With BEEF-vdW, we obtain for ordered W1.5Mo0.5Ru [No. 65] an atomic volume of 15.5 Å³/atom.